Simulation summary

When Fm-3m LaH2(110) on P-3m1 Ho2O2Se(0001) is calculated with r²SCAN+rVV10 with HSE06 band edges (remark: this method failed a lab check: a barrier's change between two metals on one substrate; 4f levels left out), the n-type Schottky barrier height is 0.60 eV and the p-type Schottky barrier height is 2.36 eV.

When Tl(0001) on ZrO2(001) (baddeleyite structure) is calculated with r²SCAN+rVV10 with HSE06 band edges, the n-type Schottky barrier height is 0.97 eV.

We ran HSE06 on CoSi2(110)/Si(110) interface with Al substituted for Si (1.59×10¹⁴ atoms/cm²) (remark: an idealized interface; the same calculation in r2SCAN failed its lab check) and found that its electron barrier height is 0.49 eV and its Schottky barrier height to p-type material, φBp is 0.66 eV.

When tetragonal HgI2(001) contacted by tetragonal TiH2(101) is calculated with r²SCAN+rVV10 with HSE06 band edges (remark: this method failed a lab check: a barrier's change between two metals on one substrate), the n-type Schottky barrier height is 0.11 eV and the p-type Schottky barrier height is 1.66 eV.

We ran r²SCAN with HSE06 band edges on IrGa on BAs(001) (remark: this method failed its lab check) and found that its n-type Schottky barrier height is 1.41 eV and its p-type Schottky barrier height is 0.35 eV.

We ran r²SCAN with HSE06 band edges on a GdSi/ZnS(110) Schottky contact (remark: this method failed a lab check: a barrier's change between two contacts on one III–V crystal; this method failed a lab check: a barrier's change between two nitrides or other such compounds on Si or Ge; 4f levels left out) and found that its n-type Schottky barrier height is 2.14 eV and its p-type Schottky barrier height is 1.22 eV.

We ran r²SCAN+rVV10 with HSE06 band edges on P-6m2 MoP(10-10) on F-43m AlAs(110) (remark: this method failed a lab check: a barrier's change between two metals on one substrate) and found that its n-type Schottky barrier height is 0.74 eV and its p-type Schottky barrier height is 1.24 eV.

When a HfSi2/Si(001) Schottky contact, with Sc segregated at the interface is calculated with r²SCAN with HSE06 band edges (remark: this method failed its lab check), the n-type Schottky barrier height is 0.36 eV and the p-type Schottky barrier height is 0.76 eV.

When a HfRh/3C-SiC(110) Schottky contact is calculated with r²SCAN with HSE06 band edges (remark: this method failed its lab check), the n-type Schottky barrier height is 1.28 eV and the p-type Schottky barrier height is 0.94 eV.

When a MgAg/InP(001) Schottky contact is calculated with r²SCAN with HSE06 band edges (remark: this method failed its lab check), the n-type Schottky barrier height is 0.22 eV and the p-type Schottky barrier height is 1.11 eV.

We ran r²SCAN with hybrid band edges on a Si0.7Ca0.3O1.7 gate dielectric on Si (remark: a learned potential made the glass; this method failed its lab check) and found that its CBO (Si0.7Ca0.3O1.7 relative to Si) is 2.419 eV and its VBO (barrier for holes) is 4.687 eV.

When Sn in place of Si at the interface of ScSi(010) on Si(001) (1.69×10¹⁴ per cm²) is calculated with r²SCAN (remark: the Fermi level reaches a band edge; an idealized interface; this method failed its lab check), the electron barrier height is -0.04 eV and the Schottky barrier height to p-type material, φBp is 0.82 eV.